DFT results

Na3Ag2AuC6 (space group C2/m) by DFT-r2SCAN -> hole effective mass (harmonic mean over directions) 0.892 m₀, highest phonon frequency at q = 0 for the cell used in the calculation 2024 1/cm, mixing enthalpy with respect to P4/mmm NaAgC₂ and P4/mmm NaAuC₂ -2.394 meV atom⁻¹
CaZrO3 (space group R-3c) by LAK -> hole effective mass (harmonic mean over directions) 0.795 m₀
tetragonal KZn₄P₂As (space group #123) by MVS -> hole effective mass (harmonic mean over directions) 0.628 m₀
rhombohedral CsBiS₂ (space group #160) by mBJ -> hole effective mass (harmonic mean over directions) 1.911 m₀
monoclinic Ga₂S₂Te (space group #9) by r2SCAN+SOC -> hole effective mass (harmonic mean over directions) 0.635 m₀
PbSnSSe (space group R3m) by mBJ (remark: doubtful) -> hole effective mass (harmonic mean over directions) 0.113 m₀
KAgBr2 (space group P4/nmm) by DFT-PBEsol (remark: doubtful) -> hole effective mass (harmonic mean over directions) 0.963 m₀
rhombohedral ordered Cs₀.₅Na₀.₅SnCl₃ (space group #146) by DFT-r2SCAN -> hole effective mass (harmonic mean over directions) 1.128 m₀
rhombohedral NaAlPb₂O₆ (space group #146) by SCAN (remark: doubtful) -> hole effective mass (harmonic mean over directions) 3.089 m₀
orthorhombic AlVO₄ (space group #63) by DFT-r2SCAN -> hole effective mass (harmonic mean over directions) 1.935 m₀, modulus of rigidity (Hill average) 75.23 GPa, isotropic Young's modulus in the Voigt–Reuss–Hill (VRH) scheme 186.9 GPa, highest phonon frequency at q = 0 for the cell used in the calculation 998.0 1/cm, Hill-averaged Poisson ratio 0.242, longitudinal wave velocity of the polycrystalline aggregate 7.790 km/s
Ba3La4S9 (space group R3) by DFT-r2SCAN (remark: doubtful) -> hole effective mass (harmonic mean over directions) 1.199 m₀
tetragonal Ag₂ZnPbO₄ (space group #82) by DFT-HSE06 (remark: doubtful) -> hole effective mass (harmonic mean over directions) 0.400 m₀
monoclinic Rb₂AuCuSe₂ (space group #12) by DFT (LDA) -> hole effective mass (harmonic mean over directions) 0.398 m₀, modulus of rigidity (Hill average) 6.70 GPa, isotropic Young's modulus in the Voigt–Reuss–Hill (VRH) scheme 18.39 GPa, Hill-averaged Poisson ratio 0.372, longitudinal wave velocity of the polycrystalline aggregate 2.508 km/s
HgInGaTe4 (space group I-4) by DFT-r2SCAN -> hole effective mass (harmonic mean over directions) 0.216 m₀, modulus of rigidity (Hill average) 16.30 GPa, isotropic Young's modulus in the Voigt–Reuss–Hill (VRH) scheme 41.03 GPa, second-order elastic constant C11 42.05 GPa, second-order elastic constant C12 22.19 GPa
triclinic NaLi₅Cl₃Br₃ (space group #1) by DFT-PBEsol (remark: doubtful) -> hole effective mass (harmonic mean over directions) 1.768 m₀
monoclinic ordered Mg₀.₄Zn₀.₆Se₀.₆Te₀.₄ (space group #8) by DFT-r2SCAN (remark: doubtful) -> hole effective mass (harmonic mean over directions) 0.368 m₀
orthorhombic ZnVO₃ (space group #63) by DFT-PBEsol (remark: doubtful) -> hole effective mass (harmonic mean over directions) 8.424 m₀
trigonal Al₂BPAs₂ (space group #156) by SCAN+rVV10 -> hole effective mass (harmonic mean over directions) 0.271 m₀
trigonal CsKPH (space group #156) by DFT (LDA) (remark: doubtful: it relaxed to a cell whose proportions differ from the given one's by over 8%) -> hole effective mass (harmonic mean over directions) 1.233 m₀
tetragonal ordered Ga₀.₂Al₀.₈N (space group #82) by r2SCAN+D3(BJ) (remark: doubtful) -> hole effective mass (harmonic mean over directions) 0.643 m₀
trigonal Sc₂GaN₃ (space group #164) by DFT (LDA) -> hole effective mass (harmonic mean over directions) 0.641 m₀
hexagonal LiIBr₂ (space group #194) by DFT-r2SCAN -> hole effective mass (harmonic mean over directions) 1.157 m₀
KMg4SbBi2 (space group P4/mmm) by DFT-PBEsol -> hole effective mass (harmonic mean over directions) 0.335 m₀, modulus of rigidity (Hill average) 8.80 GPa, isotropic Young's modulus in the Voigt–Reuss–Hill (VRH) scheme 23.50 GPa, second-order elastic constant C11 59.37 GPa, second-order elastic constant C12 9.35 GPa
trigonal NaIrSe₂ (space group #164) by DFT-PBEsol -> hole effective mass (harmonic mean over directions) 0.914 m₀, modulus of rigidity (Hill average) 33.44 GPa, isotropic Young's modulus in the Voigt–Reuss–Hill (VRH) scheme 85.37 GPa, second-order elastic constant C11 145.3 GPa, second-order elastic constant C12 50.48 GPa
orthorhombic ordered In₀.₈Al₀.₂P₀.₈As₀.₂ (space group #44) by BEEF-vdW -> hole effective mass (harmonic mean over directions) 0.167 m₀
trigonal SnSb₄Te₇ (space group #164) by DFT-r2SCAN (remark: doubtful: the gap is so narrow that the bands may be inverted) -> hole effective mass (harmonic mean over directions) 0.072 m₀
rhombohedral Rb₂ScInBr₆ (space group #148) by DFT-PBEsol (remark: doubtful) -> hole effective mass (harmonic mean over directions) 0.810 m₀
orthorhombic PbSn₃Te₄ (space group #65) by DFT-HSE06 (remark: doubtful) -> hole effective mass (harmonic mean over directions) 0.041 m₀; vs observed: Pb0.25Sn0.75Te (alloy, NaCl type, Fm-3m): hole mass 0.316 m_e (6.5e+20 carriers per cm³, 77 K, susceptibility mass, p-type, Drude fit, infrared reflectivity)
cubic ZnSc₂O₄ (space group #227) by DFT-r2SCAN -> hole effective mass (harmonic mean over directions) 1.004 m₀
tetragonal CdZn₂S₃ (space group #119), +1.5% (001) biaxial strain by DFT-r2SCAN -> hole effective mass (harmonic mean over directions) 0.404 m₀, strain energy E_s 2.068 meV atom⁻¹, average in-plane stress (σ_xx + σ_yy)/2 (tensile > 0) 1.091 GPa
monoclinic AlGaSe₃ (space group #9) by rMS-RPBEl -> hole effective mass (harmonic mean over directions) 0.619 m₀, mixing enthalpy with respect to I41md Ga₂Se₃ and I41md Al₂Se₃ 1.587 meV atom⁻¹
monoclinic ordered BiSeI₀.₅Cl₀.₅ (space group #8) by r2SCAN+D3(BJ) -> hole effective mass (harmonic mean over directions) 0.934 m₀, highest phonon frequency at q = 0 for the cell used in the calculation 195.6 1/cm, mixing enthalpy with respect to P63mc BiSeI and P63mc BiSeCl 6.720 meV atom⁻¹